{"formula": "gallium(III) antimonide (GaSb)", "sg": "P3m1", "case": "neutral gallium vacancy, 36-atom cell, Sb-rich", "xc": "PBEsol+D3", "remark": "doubtful: it includes the strain energy of another functional's geometry", "formation enthalpy [eV]": 1.76}
{"formula": "Hf3TiN4", "sg": "Pmm2", "case": "neutral hafnium vacancy (site 1 of 3), 32-atom cell, from the pure elements", "xc": "PBE", "formation enthalpy [eV]": 3.72}
{"formula": "Pt2SSe3", "sg": "Cm", "case": "neutral S vacancy, 36-atom cell, from the pure elements", "xc": "PBE+D3(BJ)", "formation enthalpy [eV]": 2.18}
{"formula": "CaMgGe2Si2", "sg": "R3m", "case": "neutral carbon interstitial defect, 24-atom cell, from the pure elements", "xc": "r2SCAN", "formation enthalpy [eV]": 1.81}
{"formula": "GeSi9C4", "sg": "Cm", "case": "neutral carbon vacancy (site 1 of 4), 42-atom cell, from the pure elements", "xc": "MACE-MPA-0 (machine-learned potential)", "remark": "doubtful: it relaxed to a cell whose proportions differ from the given one's by over 8%", "formation enthalpy [eV]": 1.09}
{"formula": "InAl2P2As", "sg": "P3m1", "case": "neutral phosphorus vacancy (next to 3 Al and 1 In), 24-atom cell, from the pure elements", "xc": "PBE", "remark": "doubtful: it includes the strain energy of another functional's geometry", "formation enthalpy [eV]": 2.98}
{"formula": "MgCu2-type CaAl2", "case": "neutral aluminum antisite on the calcium site, 24-atom cell, Al-rich", "xc": "PBEsol", "formation enthalpy [eV]": 0.64}
{"formula": "LiBeIrCu", "sg": "F-43m", "case": "neutral lithium antisite on the beryllium site, 32-atom cell, from the pure elements", "xc": "PBEsol", "formation enthalpy [eV]": 1.39}
{"formula": "InAlPAs", "sg": "R3m", "case": "neutral oxygen interstitial defect, 28-atom cell, from the pure elements", "xc": "revTPSS", "remark": "doubtful: it includes the strain energy of another functional's geometry", "formation enthalpy [eV]": -2.56}
{"formula": "Mo4Se7S", "case": "neutral molybdenum vacancy (next to 6 Se) in a sheet, 36-atom cell, from the pure elements", "xc": "PBEsol", "formation enthalpy [eV]": 6.28}
{"formula": "Pb5Sn2S4Se3", "sg": "C2", "case": "neutral Pb interstitial, 28-atom cell, from the pure elements", "xc": "optB88-vdW", "remark": "doubtful: it includes the strain energy of another functional's geometry", "formation enthalpy [eV]": 3.83}
{"formula": "Cd5ZnS2Se4", "sg": "P3m1", "case": "neutral Se-on-S antisite (site 1 of 2), 36-atom cell, from the pure elements", "xc": "PBE", "remark": "doubtful: it includes the strain energy of another functional's geometry", "formation enthalpy [eV]": 0.16}